Computed values

clean Si(001)-(2×1) with a single subsurface Sb dopant atom just under the site, reaction SiH3CH3(g) → SiH2CH3* + H* (dissociative adsorption) at the two atoms of one dimer (bare Si and bare Si), periodic surface cell, 2.36 nm² by transition-state theory on r²SCAN+rVV10 (remark: this method missed its lab check on barriers) -> log10[k(800 °C)/s⁻¹], starting from the adsorbed state 10.7, log10[k(1000 °C)/s⁻¹], starting from the adsorbed state 10.9
Ni/Si-terminated NiSi(111): SiClOC(CH3)(CHC(CH3)(O))* -> acac* + SiCl*, acac: acetylacetonate by rev-vdW-DF2 (remark: this method missed its lab check; the barrier may be too low, as DFT didn't follow the whole path) -> reaction barrier measured from the adsorbed reactant 0.59 eV
decomposition of surface-bound CH3NH2 to surface-bound CH3 and NH2 on silicon-terminated CoSi2(111) by rev-vdW-DF2 (remark: this method missed its lab check) -> reaction barrier measured from the adsorbed reactant 1.93 eV, apparent activation barrier, referenced to the gas-phase reactant 0.77 eV
phenol adsorbed on amorphous Al2O3 with 7.2 OH per nm², adsorbed without dissociation, 0.90/nm² by HSE06-D3//r²SCAN+rVV10 (remark: not checked against measurements; one small patch, and a learned potential made the glass; the surface is metastable, as it has a lower form) -> adsorption energy (negative if bound) -1.24 eV
amorphous InGaZnO4 quenched at 3 K/ps, In atom (bonded to 6 O at 2.05 to 2.43 Å) (the higher in coupling of 2 such), quenched, defect-free, sample ID 4 by HSE06 on r²SCAN geometries (remark: such values missed their lab check, which had only other elements; a learned potential made the glass) -> indium-115 quadrupolar coupling C_Q 320 MHz
CH3CH2CH3(ads) → CH3CH2CH2(ads) + H(ads) on the Mo(321) surface by r²SCAN+rVV10//rev-vdW-DF2 (remark: the same calculation in rev-vdW-DF2 missed its lab check) -> reaction barrier measured from the adsorbed reactant 0.52 eV, apparent activation barrier, referenced to the gas-phase reactant -0.21 eV
interstitial O in amorphous In-Ga-Zn-O with an In:Ga:Zn atomic ratio of 3:1:2, site relaxing to an O–O peroxide dimer in the 0 charge state, with neighbors Zn at 2.16 Å and In at 2.21 and 2.40 Å on one end, In at 2.12 and 2.25 Å on the other by DFT-r2SCAN (remark: a learned potential made the glass; not checked against measurements, and a related check on crystals missed; a single hole may be bound too weakly; one site in one model; includes a lasting rearrangement of the glass) -> transition level ε(-/0) measured down from the CBM 0.76 eV, transition level ε(2-/-) measured down from the CBM 0.72 eV, transition level ε(-/0) measured from the VBM 0.41 eV, transition level ε(2-/-) measured from the VBM 0.45 eV
Rh (Fm-3m), under a constant hydrostatic pressure of 4 GPa, in shear on (111) along [11-2], other stresses relaxed, stress and strain counted from the hydrostatic state by DFT-r2SCAN -> lowest phonon frequency at 12.2% shear strain (small-supercell wavevectors, translational modes excluded, negative if imaginary) 1.22 THz